DFT results

- bare W(110), bis(diethylamino)silane adsorbed on a full inhibitor layer of aniline (bound by aniline → C6H6N* + ½ H2; 2.7 per nm²), 1.48 nm² cell: transition-state theory on rev-vdW-DF2//r2SCAN+rVV10 (remark: not checked against measurements; with estimated vibrations) Arrhenius parameter E_a of molecular desorption at 250 °C 0.65 eV, decadic logarithm of the molecular desorption rate constant in s⁻¹ at 150 °C 11.1, decadic logarithm of the molecular desorption rate constant in s⁻¹ at 250 °C 12.6